{"compound": "Br5Ge2K", "space_group": "No. 140", "method": "r²SCAN+rVV10", "ρ_calc [g cm⁻³]": 4.12, "E_hull (compound itself excluded from the hull) [meV per atom]": 2, "cohesive energy of the solid [eV/atom]": 2.99}